Calculated properties

We ran RPBE//r2SCAN+rVV10 on the removal of one surface atom as H2O(g) on hydroxylated bixbyite Y2O3(111), with 3.1 bridging OH per nm², after adsorbing 0.5 HCl per nm² (1.94 nm² cell) (remark: not checked against measurements; an upper bound) and found that its energy cost of removal at the easiest site found, with any ligands abstracted from the surface is 1.61 eV. We ran RPBE//r2SCAN+rVV10 on the removal of one surface atom as GaF3(g) on GaN(0001) with 0.75 ML F (relative to top-layer Ga) and 3.8 HF nm⁻² adsorbed (1.05 nm² surface cell) (remark: not checked against measurements; a rebuilt layer, which a real surface needn't reach; an upper bound; the polar slab has an unscreened field) and found that its energy cost of removal at the easiest site found, with any ligands abstracted from the surface is 2.07 eV. When the removal of one surface atom as SiO(g) on 4H-SiC(0001̄) with one H per top C atom, after an uptake of 24.4 O nm⁻² (0.98 nm² surface cell) is calculated with RPBE//r2SCAN+rVV10 (remark: not checked against measurements; a rebuilt layer, which a real surface needn't reach; an upper bound; on the hexagonally stacked one of this polytype's two terraces), the energy cost of removal at the easiest site found, with any ligands abstracted from the surface is 6.50 eV. When the removal of one surface atom as W(g) on W (100) surface, no adsorbates (0.80 nm² surface cell) is calculated with rev-vdW-DF2//r2SCAN+rVV10 (remark: not checked against measurements; an upper bound; r2SCAN+rVV10's magnetism here may be an artefact), the energy cost of removal at the easiest site found, with any ligands abstracted from the surface is 9.04 eV.